Computed values

Ti8C5O3 (R-3m) | r2SCAN-L | electronic DOS in a window of about ±0.4 eV centered on the Fermi energy: 0.371 states/eV per atom
WAl4 (Cm) | hybrid DFT (HSE06) | electronic DOS in a window of about ±0.4 eV centered on the Fermi energy: 0.252 states/eV per atom
ScRhPt2 (P4/mmm) | hybrid DFT (HSE06) | electronic DOS in a window of about ±0.4 eV centered on the Fermi energy: 0.597 states/eV per atom
TaAu2Cu (P4/mmm), neutral Au-on-Ta antisite (Au_Ta), simulation box of 32 atoms | BEEF-vdW | electronic DOS in a window of about ±0.4 eV centered on the Fermi energy: 0.552 states/eV per atom
Rh3Bi2S2 (I213) | DFT (PBEsol) | electronic DOS in a window of about ±0.4 eV centered on the Fermi energy: 0.501 states/eV per atom
YPt3P (Pm) | DFT (PBEsol) | electronic DOS in a window of about ±0.4 eV centered on the Fermi energy: 0.468 states/eV per atom
Ti2NbCo6Pt3 (Pm) | SOGGA11 | electronic DOS in a window of about ±0.4 eV centered on the Fermi energy: 0.957 states/eV per atom
WTiSiGe3 (C2) | DFT-LDA | electronic DOS in a window of about ±0.4 eV centered on the Fermi energy: 0.406 states/eV per atom
HfZr4TiN6 (P3m1) | DFT (r2SCAN) | electronic DOS in a window of about ±0.4 eV centered on the Fermi energy: 0.334 states/eV per atom
cubic BaNbO3, Ge substituting for Nb (Ge_Nb), doped with 12.5% germanium | DFT (PBEsol) | electronic DOS in a window of about ±0.4 eV centered on the Fermi energy: 0.271 states/eV per atom
NaCl-type InP | DFT-LDA | electronic DOS in a window of about ±0.4 eV centered on the Fermi energy: 0.532 states/eV per atom
La2Y4Sn3N2 (I-4m2) | SCAN | electronic DOS in a window of about ±0.4 eV centered on the Fermi energy: 0.187 states/eV per atom
Y6PtIn2 (P-62m), Zr substituting for Y (14-fold site), 1 in 18 | r2SCAN+SOC | electronic DOS in a window of about ±0.4 eV centered on the Fermi energy: 1.196 states/eV per atom
SrRuSi3 (I4mm), Al substituting for Si (Al_Si) (4-fold site), 1 out of 27 | DFT (PBEsol) | electronic DOS in a window of about ±0.4 eV centered on the Fermi energy: 0.494 states/eV per atom
CdI2-type TiTe2, Zr substituting for Ti (Zr_Ti), 1 out of 9 | HSEsol | electronic DOS in a window of about ±0.4 eV centered on the Fermi energy: 0.298 states/eV per atom
La2Rh3Co2B4 (Fmmm), neutral Rh-on-La antisite, 33-atom cell | hybrid DFT (HSE06) | electronic DOS in a window of about ±0.4 eV centered on the Fermi energy: 0.209 states/eV per atom
IrNi3Si2 (Pmc21), neutral missing Si atom (v_Si) (next to 1 Ir and 8 Ni), simulation box of 24 atoms | r2SCAN+SOC | electronic DOS in a window of about ±0.4 eV centered on the Fermi energy: 0.628 states/eV per atom
HfZrIr4Zn2 (P4/mmm), neutral Zr vacancy, 32-atom cell | DFT (r2SCAN) | electronic DOS in a window of about ±0.4 eV centered on the Fermi energy: 0.305 states/eV per atom
Zr3TiTe8 (R-3m) | DFT-LDA (remark: doubtful) | electronic DOS in a window of about ±0.4 eV centered on the Fermi energy: 0.404 states/eV per atom
ZrMo3S6Te2 (P3m1), neutral Mo vacancy (site 3 of 3), 36-atom cell | r2SCAN+rVV10 | electronic DOS in a window of about ±0.4 eV centered on the Fermi energy: 0.357 states/eV per atom
Sc3ZrGa12 (P4/mmm), neutral missing Ga atom (v_Ga) (site 3 of 5), simulation box of 32 atoms | DFT-LDA | electronic DOS in a window of about ±0.4 eV centered on the Fermi energy: 0.376 states/eV per atom
MgPd7Te2 (Fmmm), Br substituting for Te (Br_Te), 1 out of 6 | DFT (PBEsol) | electronic DOS in a window of about ±0.4 eV centered on the Fermi energy: 0.478 states/eV per atom
YPt2Cu (I4/mmm), Ta substituting for Y (Ta_Y), 1 out of 8 | hybrid DFT (HSE06) | electronic DOS in a window of about ±0.4 eV centered on the Fermi energy: 0.267 states/eV per atom
Ti4Rh5Cu (P4/mmm), neutral missing Cu atom (v_Cu), simulation box of 40 atoms | DFT (PBEsol) | electronic DOS in a window of about ±0.4 eV centered on the Fermi energy: 0.868 states/eV per atom
Sc2Rh5B2Si (P4/mbm), Ga substituting for B (Ga_B), 1 out of 8 | DFT (PBEsol) | electronic DOS in a window of about ±0.4 eV centered on the Fermi energy: 0.284 states/eV per atom
MoRh7 (Fm-3m), neutral C interstitial, 32-atom cell | N12 | electronic DOS in a window of about ±0.4 eV centered on the Fermi energy: 1.203 states/eV per atom
Cu3BiSe4 (Pmn21) | r2SCAN+D3(BJ)+SOC | electronic DOS in a window of about ±0.4 eV centered on the Fermi energy: 0.609 states/eV per atom
Li2OsCl6 (R-3) | PBEsol+SOC | electronic DOS in a window of about ±0.4 eV centered on the Fermi energy: 0.417 states/eV per atom | maximum local spin moment: 1.042 μ_B | max. abs. orbital moment on a single atom: 0.334 μ_B
V9Se8 (P1) | DFT (r2SCAN) | electronic DOS in a window of about ±0.4 eV centered on the Fermi energy: 0.609 states/eV per atom
Sr6ZnIn (C2/m), Hf substituting for Sr (Hf_Sr) (12-fold site), 1 out of 24 | DFT (r2SCAN) | electronic DOS in a window of about ±0.4 eV centered on the Fermi energy: 0.954 states/eV per atom
Sc3RuAl3Sn2 (P-62m) | HISS+SOC | electronic DOS in a window of about ±0.4 eV centered on the Fermi energy: 0.165 states/eV per atom
ZnWN2 (P63mc), V substituting for W, 1 in 8 | DFT (r2SCAN) | electronic DOS in a window of about ±0.4 eV centered on the Fermi energy: 0.086 states/eV per atom